compound & symmetry & functional & effective mass of electrons [m₀] \\
\hline
orthorhombic Cu₂TlBr₃ & Cmcm, no. 63 & r²SCAN+rVV10 & 0.59 \\